First-principles data

Q: What does r2SCAN+DMFT at 600 K with a fixed double counting, paramagnetic give for Fe1 Zr1 [Cmcm] (double counting: fixed, bands: r2scan, kelvin: 600)?
A: The paramagnetic DMFT band gap is 0.0 eV, the largest screened local moment along one axis from paramagnetic DMFT is 0.52 μB and the maximum instantaneous local moment along a single axis (DMFT) is 1.85 μB.

Task: estimate the PBEsol+DMFT at 600 K with a fixed double counting, paramagnetic result for C1 Fe1 Sc1 [P4_2/mmc] (double counting: fixed, bands: pbesol, kelvin: 600).
Answer: paramagnetic DMFT band gap 0.0 eV, mass enhancement m*/m from DFT+DMFT 2.51, Sommerfeld coefficient γ per formula unit from DMFT 19.3 mJ/(mol K²), largest screened local moment along one axis from paramagnetic DMFT 1.07 μB and maximum instantaneous local moment along a single axis (DMFT) 1.99 μB